1. GdNb2O6 (P-1): r²SCAN+rVV10 volumetric mass density 5.94 g/cm3, decomposition energy ΔEd (compound minus competing phases) 102 meV per atom, E_coh 7.04 eV per atom